crystal; space group; system; method; remark; result; expt.
UPt2P2; P4/nmm; -; DFT-PBEsol; doubtful; "near-Fermi-level density of states (DOS, window half-width ≈ 0.2 eV) 1.806 states/eV per atom; spin polarisation of the electronic states near the Fermi level 79.45 %"; -
AgAlS2; Amm2; -; DFT-r2SCAN; -; median energy of optical excitations 6.229 eV; -
HfMo3Cr2N6; P3m1; -; rSCAN; -; computed electronic band gap 0.00 eV; -
wolframite InTaO4; P2/c; -; HSE06@PBE; -; computed minimum direct band gap 5.638 eV; -
In2AlB2N5; Cm; -; LAK; -; computed minimum direct band gap 1.948 eV; -
B2S2O9; C2; +1.5% biaxial strain in the (001) plane; r2SCAN+D3(BJ); -; "hole effective mass m_h* harmonically averaged over directions 2.500 mₑ; energy relative to the unstrained structure 2.083 meV/atom; average in-plane stress (tensile positive) 2.604 GPa"; -
Cd2PbO4; Pbam; -; DFT-HSE06; -; computed electronic band gap 1.13 eV; Cd2PbO4 (amorphous): optical gap = 1.8 eV
BaCdBiH; P4/nmm; -; B3PW91; -; mean atomic volume 26.8 Å^3/atom; -